## Co3GaZr2 (space group R-3m)
DFT-r2SCAN results
E_f: -0.33 eV/atom

## Ti2PtCu (space group I4/mmm)
DFT-r2SCAN results
E_f: -0.54 eV/atom

## LaPSbSn (space group P4/nmm)
DFT-PBE results
E_f: -0.71 eV/atom

## As2Ca2Cu (space group P63/mmc)
DFT-r2SCAN results
E_f: -1.00 eV/atom